Computed values

[RPBE//rev-vdW-DF2] transfer of one hydrogen atom from CH3CH2OH* to the surface, leaving CH3CHOH*, on Rh(111) initially covered with 1.9 Cp rings/nm², cell cross-section 1.57 nm^2: reverse activation barrier from the separately adsorbed products = 0.56 eV
[optB88-vdW//rev-vdW-DF2] Si3H8* → SiH3SiH2SiH2* + H*, Co/Si-terminated CoSi(100), 0.6 iPr-dad nm⁻² precoverage, 1.56 nm² cell, iPr-dad: 1,4-diisopropyl-1,4-diazabutadiene (remark: the same calculation in rev-vdW-DF2 missed its lab check on clean surfaces' barriers; an adsorbed state may be short-lived): reverse activation barrier from the separately adsorbed products = 0.63 eV
[rev-vdW-DF2] H loss from CH2N* to give HCN* and H* on the Si-terminated (110) facet of Mo3Si already carrying 17.7 Si adatoms per nm², cell cross-section 1.35 nm^2 (remark: this method missed its lab check on clean surfaces' barriers; the surface itself rearranges; the layer rearranges into a lower form than its reference; the search may have missed a lower arrangement of the layer): reverse activation barrier from the separately adsorbed products = 1.01 eV
[rev-vdW-DF2] reaction Si2H6* → 2 SiH3* on Si-terminated tetragonal MoSi2(112) precovered with 1.8 C6H6 per nm², cell cross-section 1.65 nm^2 (remark: this method missed its lab check on clean surfaces' barriers; an adsorbed state may be short-lived): reverse activation barrier from the separately adsorbed products = 1.77 eV
[rev-vdW-DF2] Si2H6(ads) → SiH3SiH2(ads) + H(ads) on Mo(321) at a Cl precoverage of 7.2 nm⁻², cell cross-section 1.11 nm^2 (remark: this method missed its lab check on clean surfaces' barriers; the layer rearranges into a higher form than its reference, and a lower one may exist; an adsorbate has partly split; an adsorbed state may be short-lived): reverse activation barrier from the separately adsorbed products = 1.59 eV
[optB88-vdW//rev-vdW-DF2] decomposition of AlH(CH3)2* to AlH(CH3)* + CH3* on the (110) face of CoAl terminated by both aluminum and cobalt and carrying 14.3 Al adatoms per square nanometer, cell cross-section 0.91 nm^2 (remark: the same calculation in rev-vdW-DF2 missed its lab check on clean surfaces' barriers): reverse activation barrier from the separately adsorbed products = 0.37 eV, energy of the transition state relative to the gas-phase reactant = -1.62 eV
[RPBE//rev-vdW-DF2] reaction Ir(PF3)* → Ir* + PF3* on Si-terminated IrSi(011) (axes b < a < c) precovered with 16.5 Si per nm², cell cross-section 1.57 nm^2 (remark: the surface itself rearranges; only an estimate, as no saddle converged): reverse activation barrier from the separately adsorbed products = 0.05 eV
[rev-vdW-DF2] reaction CpH* → (Cp)* + H* on Ni-terminated δ-Ni2Si(100) (axes b < a < c) precovered with 15.3 Si per nm², cell cross-section 1.05 nm^2 (remark: this method missed its lab check on clean surfaces' barriers; the surface itself rearranges): reverse activation barrier from the separately adsorbed products = 1.07 eV
[RPBE//rev-vdW-DF2] Al(CH3)3* → Al(CH3)2* + CH3* on the Al/Ni-terminated NiAl(110) surface with 1.2 iPr-dad nm⁻² preadsorbed, 1.64 nm² cell, iPr-dad: 1,4-diisopropyl-1,4-diazabutadiene: reverse activation barrier from the separately adsorbed products = 0.29 eV, energy of the transition state relative to the gas-phase reactant = 0.72 eV
[r2SCAN+rVV10//rev-vdW-DF2] splitting of surface-bound SiH2I2 into surface-bound SiH2I and I on the Ni/Si-terminated (111) face of NiSi already carrying 7.8 adsorbed nickel atoms per square nanometer, cell cross-section 1.16 nm^2 (remark: the same calculation in rev-vdW-DF2 missed its lab check on clean surfaces' barriers; a bond is so stretched that an adsorbate may be little more than its pieces; the path may rise further; only an estimate, as no saddle converged; further bonds break past the saddle): reverse activation barrier from the separately adsorbed products = 0.43 eV
[rev-vdW-DF2] reaction RuCl* → Ru* + Cl* on Ru/Si-terminated CsCl-type RuSi(110) precovered with 14.4 Si per nm², cell cross-section 0.97 nm^2 (remark: this method missed its lab check on clean surfaces' barriers; the surface itself rearranges): reverse activation barrier from the separately adsorbed products = 0.35 eV, energy of the transition state less that on the clean surface, both relative to the gas = -2.43 eV
[optB88-vdW//rev-vdW-DF2] CHC* → CH* + C* on N/Ir(111) (N precoverage = 5.8 nm⁻²), cell cross-section 1.03 nm^2 (remark: the same calculation in rev-vdW-DF2 missed its lab check on clean surfaces' barriers): reverse activation barrier from the separately adsorbed products = 1.25 eV